First-principles data

## Ga2AlSn (R-3m)
DFT-r2SCAN results
intensity reflection coefficient at 450 nm: 85 %
intensity reflection coefficient at 550 nm: 85 %
intensity reflection coefficient at 633 nm: 85 %
intensity reflection coefficient at 650 nm: 86 %

## TiTaCAs (P-6m2)
DFT-r2SCAN results
intensity reflection coefficient at 450 nm: 49 %
intensity reflection coefficient at 550 nm: 48 %
intensity reflection coefficient at 633 nm: 54 %
intensity reflection coefficient at 650 nm: 55 %

## Pd8SbP2 (C2/m)
DFT-r2SCAN results
intensity reflection coefficient at 450 nm: 44 %
intensity reflection coefficient at 550 nm: 53 %
intensity reflection coefficient at 633 nm: 60 %
intensity reflection coefficient at 650 nm: 60 %

## Ta2NbB6 (P6/mmm)
DFT-r2SCAN results
intensity reflection coefficient at 450 nm: 67 %
intensity reflection coefficient at 550 nm: 69 %
intensity reflection coefficient at 633 nm: 71 %
intensity reflection coefficient at 650 nm: 71 %

## Ta2S (Pbcm)
DFT-r2SCAN results
intensity reflection coefficient at 450 nm: 49 %
intensity reflection coefficient at 550 nm: 52 %
intensity reflection coefficient at 633 nm: 53 %
intensity reflection coefficient at 650 nm: 54 %

## CaAl (Pbcm)
DFT-r2SCAN results
intensity reflection coefficient at 450 nm: 54 %
intensity reflection coefficient at 550 nm: 56 %
intensity reflection coefficient at 633 nm: 60 %
intensity reflection coefficient at 650 nm: 60 %

## La3Pd8Zn3 (C2/m)
DFT-r2SCAN results
intensity reflection coefficient at 450 nm: 48 %
intensity reflection coefficient at 550 nm: 49 %
intensity reflection coefficient at 633 nm: 51 %
intensity reflection coefficient at 650 nm: 51 %

## Cu2SbTe (P-6m2)
DFT-r2SCAN results
intensity reflection coefficient at 450 nm: 57 %
intensity reflection coefficient at 550 nm: 72 %
intensity reflection coefficient at 633 nm: 76 %
intensity reflection coefficient at 650 nm: 76 %

## BaMgPd2Ga2 (P-3m1)
DFT-r2SCAN results
intensity reflection coefficient at 450 nm: 46 %
intensity reflection coefficient at 550 nm: 65 %
intensity reflection coefficient at 633 nm: 65 %
intensity reflection coefficient at 650 nm: 64 %

## Pt2AlSi (P4mm)
DFT-r2SCAN results
intensity reflection coefficient at 450 nm: 44 %
intensity reflection coefficient at 550 nm: 45 %
intensity reflection coefficient at 633 nm: 42 %
intensity reflection coefficient at 650 nm: 45 %

## VCrB (Pnma)
DFT-r2SCAN results
intensity reflection coefficient at 450 nm: 54 %
intensity reflection coefficient at 550 nm: 54 %
intensity reflection coefficient at 633 nm: 57 %
intensity reflection coefficient at 650 nm: 58 %

## Au2PdSn (I-4m2)
DFT-r2SCAN results
intensity reflection coefficient at 450 nm: 52 %
intensity reflection coefficient at 550 nm: 59 %
intensity reflection coefficient at 633 nm: 63 %
intensity reflection coefficient at 650 nm: 64 %

## ScMoFe4 (F-43m)
DFT-r2SCAN results
intensity reflection coefficient at 450 nm: 60 %
intensity reflection coefficient at 550 nm: 59 %
intensity reflection coefficient at 633 nm: 66 %
intensity reflection coefficient at 650 nm: 65 %

## Ti5Ru4Au (P4/mmm)
DFT-r2SCAN results
intensity reflection coefficient at 450 nm: 59 %
intensity reflection coefficient at 550 nm: 56 %
intensity reflection coefficient at 633 nm: 55 %
intensity reflection coefficient at 650 nm: 54 %

## Sc4RuAl (C2/c)
DFT-r2SCAN results
intensity reflection coefficient at 450 nm: 44 %
intensity reflection coefficient at 550 nm: 46 %
intensity reflection coefficient at 633 nm: 51 %
intensity reflection coefficient at 650 nm: 53 %

## Sc2IrSn (P4/mmm)
DFT-r2SCAN results
intensity reflection coefficient at 450 nm: 52 %
intensity reflection coefficient at 550 nm: 51 %
intensity reflection coefficient at 633 nm: 50 %
intensity reflection coefficient at 650 nm: 51 %

## Li8PbSn2 (R-3m)
DFT-r2SCAN results
intensity reflection coefficient at 450 nm: 39 %
intensity reflection coefficient at 550 nm: 35 %
intensity reflection coefficient at 633 nm: 35 %
intensity reflection coefficient at 650 nm: 36 %

## SrPd2Sn2 (P21/m)
DFT-r2SCAN results
intensity reflection coefficient at 450 nm: 45 %
intensity reflection coefficient at 550 nm: 65 %
intensity reflection coefficient at 633 nm: 71 %
intensity reflection coefficient at 650 nm: 72 %

## YAuGeTe3 (Cmcm)
r²SCAN+rVV10 results
intensity reflection coefficient at 450 nm: 49 %
intensity reflection coefficient at 550 nm: 46 %
intensity reflection coefficient at 633 nm: 47 %
intensity reflection coefficient at 650 nm: 47 %

## Ti5Ta2Nb (Fmm2)
DFT-r2SCAN results
intensity reflection coefficient at 450 nm: 54 %
intensity reflection coefficient at 550 nm: 52 %
intensity reflection coefficient at 633 nm: 53 %
intensity reflection coefficient at 650 nm: 54 %

## Au2TeSe (Cm)
r²SCAN+rVV10 results
intensity reflection coefficient at 450 nm: 49 %
intensity reflection coefficient at 550 nm: 50 %
intensity reflection coefficient at 633 nm: 51 %
intensity reflection coefficient at 650 nm: 51 %

## VMnCoIr (Pmmm)
DFT-r2SCAN results
intensity reflection coefficient at 450 nm: 57 %
intensity reflection coefficient at 550 nm: 59 %
intensity reflection coefficient at 633 nm: 55 %
intensity reflection coefficient at 650 nm: 55 %

## Nb2RhPd6 (C2/m)
DFT-r2SCAN results
intensity reflection coefficient at 450 nm: 60 %
intensity reflection coefficient at 550 nm: 60 %
intensity reflection coefficient at 633 nm: 59 %
intensity reflection coefficient at 650 nm: 59 %

## Y2Ni2In (P4/mbm)
DFT-r2SCAN results
intensity reflection coefficient at 450 nm: 54 %
intensity reflection coefficient at 550 nm: 55 %
intensity reflection coefficient at 633 nm: 58 %
intensity reflection coefficient at 650 nm: 58 %